First-principles data

According to scalar-relativistic r²SCAN, an isolated pair of neutral Kr and Zr atoms (lowest electronic state found, positive if the Zr end is positive) has an electric dipole moment μ(r = 0.3 Å) of -2.50 D, an electric dipole moment μ(r = 0.35 Å) of 0.76 D, an electric dipole moment μ(r = 0.4 Å) of 0.43 D, an electric dipole moment μ(r = 0.45 Å) of 0.11 D, an electric dipole moment μ(r = 0.5 Å) of -0.89 D and an electric dipole moment μ(r = 0.6 Å) of -2.44 D.
At the ωB97M-V without VV10//ωB97X-D3(BJ) level, gaseous CClBrI (name: bromochloroiodomethyl radical) shows a dipole moment of 0.42 D.